First-principles data

We ran HSE06 hybrid DFT on VBi2SbO8 in I-4, #82 (remark: doubtful: the cell and its end members may not have kept one structure) and found that its alloy formation enthalpy from the I41/a parent compounds BiVO4 and BiSbO4 is 12.2 meV atom⁻¹.